Simulation summary

Task: estimate the DD-RSH-CAM result for Er3ScS6 in P2_1/m, no. 11 (remark: 4f levels left out).
Answer: theoretical smallest vertical gap relative to the band gap Eg, both from DD-RSH-CAM 0.00 eV

Task: estimate the DD-RSH-CAM with spin-orbit coupling result for Ag3AsS4 in Pmn2_1, no. 31.
Answer: theoretical smallest vertical gap relative to the band gap Eg, both from DD-RSH-CAM 0.04 eV

Q: What does DD-RSH-CAM with spin-orbit coupling give for Rb2Sn3O7 in Pnma?
A: The theoretical smallest vertical gap relative to the band gap Eg, both from DD-RSH-CAM is 0.00 eV.

Q: What does DD-RSH-CAM with spin-orbit coupling give for YTa7O19 in P-6c2, no. 188?
A: The theoretical smallest vertical gap relative to the band gap Eg, both from DD-RSH-CAM is 0.08 eV.

Task: estimate the DD-RSH-CAM with spin-orbit coupling result for Lu2ZrO5 in Cmcm, no. 63.
Answer: theoretical smallest vertical gap relative to the band gap Eg, both from DD-RSH-CAM 0.14 eV

Task: estimate the DD-RSH-CAM with spin-orbit coupling result for beta-BiTaO4.
Answer: theoretical smallest vertical gap relative to the band gap Eg, both from DD-RSH-CAM 0.01 eV

Task: estimate the DD-RSH-CAM with spin-orbit coupling result for Lu2Hf2O7 in C2/m, no. 12.
Answer: theoretical smallest vertical gap relative to the band gap Eg, both from DD-RSH-CAM 0.15 eV

Task: estimate the DD-RSH-CAM with spin-orbit coupling result for ScInTe3 in Pnma, no. 62.
Answer: theoretical smallest vertical gap relative to the band gap Eg, both from DD-RSH-CAM 0.32 eV

Q: What does DD-RSH-CAM with spin-orbit coupling give for BiBO3 in P2_1/c, no. 14?
A: The theoretical smallest vertical gap relative to the band gap Eg, both from DD-RSH-CAM is 0.04 eV.

Q: What does DD-RSH-CAM with spin-orbit coupling give for ordered Sr0.5Ca0.5O2 in P4/mmm, no. 123?
A: The theoretical smallest vertical gap relative to the band gap Eg, both from DD-RSH-CAM is 0.00 eV.

Q: What does DD-RSH-CAM with spin-orbit coupling give for Bi2WO6 in C2/m, no. 12?
A: The theoretical smallest vertical gap relative to the band gap Eg, both from DD-RSH-CAM is 0.18 eV.

Task: estimate the DD-RSH-CAM with spin-orbit coupling result for LaYO2(O2) in Cm.
Answer: theoretical smallest vertical gap relative to the band gap Eg, both from DD-RSH-CAM 0.00 eV

Task: estimate the DD-RSH-CAM with spin-orbit coupling result for zinc-blende BeSe.
Answer: theoretical smallest vertical gap relative to the band gap Eg, both from DD-RSH-CAM 1.95 eV

Task: estimate the DD-RSH-CAM with spin-orbit coupling result for BaTe3 in P-421m.
Answer: theoretical smallest vertical gap relative to the band gap Eg, both from DD-RSH-CAM 0.01 eV

Task: estimate the DD-RSH-CAM with spin-orbit coupling result for Os2Ge3 in P-4c2, no. 116.
Answer: theoretical smallest vertical gap relative to the band gap Eg, both from DD-RSH-CAM 0.00 eV

Task: estimate the DD-RSH-CAM with spin-orbit coupling result for monoclinic BiScO3.
Answer: theoretical smallest vertical gap relative to the band gap Eg, both from DD-RSH-CAM 0.16 eV

Q: What does DD-RSH-CAM with spin-orbit coupling give for Sr6CdZr(BO3)6 in R-3, no. 148?
A: The theoretical smallest vertical gap relative to the band gap Eg, both from DD-RSH-CAM is 0.08 eV.

Q: What does DD-RSH-CAM give for PrGaO3 in R-3c (remark: 4f levels left out)?
A: The theoretical smallest vertical gap relative to the band gap Eg, both from DD-RSH-CAM is 0.05 eV.

Q: What does DD-RSH-CAM with spin-orbit coupling give for CuInSeS in Cc?
A: The theoretical smallest vertical gap relative to the band gap Eg, both from DD-RSH-CAM is 0.00 eV.

Q: What does DD-RSH-CAM with spin-orbit coupling give for ordered Mg0.25Zn0.75Se in I-42m, no. 121?
A: The theoretical smallest vertical gap relative to the band gap Eg, both from DD-RSH-CAM is 0.00 eV.

Q: What does DD-RSH-CAM give for LiSiB in F-43m, no. 216?
A: The theoretical smallest vertical gap relative to the band gap Eg, both from DD-RSH-CAM is 2.48 eV.

Q: What does DD-RSH-CAM with spin-orbit coupling give for TaSbO4 in P-1, no. 2?
A: The theoretical smallest vertical gap relative to the band gap Eg, both from DD-RSH-CAM is 0.00 eV.

Task: estimate the DD-RSH-CAM result for MgCrO4 in Cmcm.
Answer: theoretical smallest vertical gap relative to the band gap Eg, both from DD-RSH-CAM 0.09 eV

Q: What does DD-RSH-CAM with spin-orbit coupling give for ZnSnNb2O8 in C2/c?
A: The theoretical smallest vertical gap relative to the band gap Eg, both from DD-RSH-CAM is 0.08 eV.

Task: estimate the DD-RSH-CAM result for K3AlF6 in Fm-3m, no. 225.
Answer: theoretical smallest vertical gap relative to the band gap Eg, both from DD-RSH-CAM 0.00 eV

Q: What does DD-RSH-CAM give for Li4Ca3P4 in Immm, no. 71?
A: The theoretical smallest vertical gap relative to the band gap Eg, both from DD-RSH-CAM is 0.23 eV.

Q: What does DD-RSH-CAM with spin-orbit coupling give for wurtzite-stannite Cu2ZnGeS4?
A: The theoretical smallest vertical gap relative to the band gap Eg, both from DD-RSH-CAM is 0.00 eV.

Task: estimate the DD-RSH-CAM with spin-orbit coupling result for Cu3TaSe2S2 in Cmm2, no. 35.
Answer: theoretical smallest vertical gap relative to the band gap Eg, both from DD-RSH-CAM 0.60 eV

Q: What does DD-RSH-CAM with spin-orbit coupling give for SrSn2O5 in Pbam, no. 55?
A: The theoretical smallest vertical gap relative to the band gap Eg, both from DD-RSH-CAM is 0.16 eV.

Q: What does DD-RSH-CAM with spin-orbit coupling give for stannite-type Cu2CdSiTe4?
A: The theoretical smallest vertical gap relative to the band gap Eg, both from DD-RSH-CAM is 0.03 eV.

Task: estimate the DD-RSH-CAM with spin-orbit coupling result for orthorhombic Ca2Ge.
Answer: theoretical smallest vertical gap relative to the band gap Eg, both from DD-RSH-CAM 0.00 eV

Q: What does DD-RSH-CAM with spin-orbit coupling give for SbSe2 in C2/m?
A: The theoretical smallest vertical gap relative to the band gap Eg, both from DD-RSH-CAM is 0.18 eV.